We ran HISS on the (100) Hf2NiSi2 surface in P4/mbm, #127 (12.3 Å film) and found that its E_vac − EF is 3.6 eV.
We ran DFT (PBEsol) on AuClRb2 in R-3m, #166 and found that its V/N is 38 A^3/atom.
When Co2Hf3Zr in Pmc21, #26 is calculated with DFT-LDA, the density of electronic states g(E) within roughly 0.4 eV on either side of the Fermi level is 0.790 states/eV per atom.
We ran r2SCAN meta-GGA on Te substituting for P in Y6SbP2S3 in C2/m (25% Te) and found that its unit-cell edge length a is 17.69 Å, its b-axis length is 4.069 Å, its c-axis length is 8.113 Å, its average bond length at the dopant site (6 nearest neighbors) is 3.032 Å and its ΔV_atom/V_atom is 2.159 %.